r²SCAN predicts that an interstitial helium atom (He_i) in ZnRh2O4 (zinc rhodium oxide) (Fd-3m, No. 227) has a total magnetic moment of the cell with one extra He atom relative to the pristine cell of 0.00 μB. r²SCAN gives interstitial He in TaMo4 (I4/mmm) a total magnetic moment of the cell with one extra He atom relative to the pristine cell of 0.00 μB. r²SCAN predicts that an interstitial helium atom (He_i) in NbRhP (Pnma, No. 62) has a total magnetic moment of the cell with one extra He atom relative to the pristine cell of 0.00 μB. r²SCAN predicts that an interstitial helium atom (He_i) in NbGe (P2_13, No. 198) has a total magnetic moment of the cell with one extra He atom relative to the pristine cell of 0.00 μB. r²SCAN gives interstitial He in WC-type HfS (P-6m2) a total magnetic moment of the cell with one extra He atom relative to the pristine cell of 0.00 μB. r²SCAN predicts that an interstitial helium atom (He_i) in rock-salt scandium bismuthide has a total magnetic moment of the cell with one extra He atom relative to the pristine cell of 0.00 μB. r²SCAN predicts that an interstitial helium atom (He_i) in V3C2 (Cmcm, No. 63) has a total magnetic moment of the cell with one extra He atom relative to the pristine cell of 0.00 μB. r²SCAN gives an interstitial helium atom (He_i) in cubic nickel diphosphide (Pa-3, No. 205) a total magnetic moment of the cell with one extra He atom relative to the pristine cell of 0.00 μB. r²SCAN predicts that an interstitial helium atom (He_i) in Sc4CuGa3 (R-3m, No. 166) has a total magnetic moment of the cell with one extra He atom relative to the pristine cell of 0.00 μB. r²SCAN predicts that an interstitial helium atom (He_i) in MgVSi2O6 (C2/c, No. 15) has a total magnetic moment of the cell with one extra He atom relative to the pristine cell of 0.00 μB. r²SCAN gives interstitial He in V5C2 (C2/m) a total magnetic moment of the cell with one extra He atom relative to the pristine cell of 0.00 μB. r²SCAN gives an interstitial helium atom (He_i) in Gd2MgPtO6 (P2_1/c, No. 14) a total magnetic moment of the cell with one extra He atom relative to the pristine cell of 0.00 μB. r²SCAN gives an interstitial helium atom (He_i) in Ru2O5 (C2/c, No. 15) a total magnetic moment of the cell with one extra He atom relative to the pristine cell of 0.00 μB. r²SCAN predicts that an interstitial helium atom (He_i) in CrP2 (chromium diphosphide) (C2/m, No. 12) has a total magnetic moment of the cell with one extra He atom relative to the pristine cell of 0.00 μB. r²SCAN gives an interstitial helium atom (He_i) in TiP-type HfAs a total magnetic moment of the cell with one extra He atom relative to the pristine cell of 0.00 μB. r²SCAN gives interstitial He in Sc3RhO6 (R-3) a total magnetic moment of the cell with one extra He atom relative to the pristine cell of 0.00 μB.